First-principles data

Task: estimate the r2SCAN meta-GGA result for a Ga atom (bonded to 5 O; 3.39 Å from the defect) at an O vacancy holding two H (charge 0; as two H on metals; the missing O was bonded to 1 In, 1 Ga and 1 Zn; nearest metals Ga at 1.9 Å, Zn at 2.3 Å, In at 2.5 Å, Ga at 2.8 Å and Ga at 3.1 Å) in InGaZnO<sub>4</sub> in the amorphous phase (remark: such values missed their lab check; a learned potential made the glass; includes a lasting rearrangement of the glass).
Answer: ⁷¹Ga quadrupolar coupling constant C_Q -17.9 MHz and quadrupolar asymmetry 0.14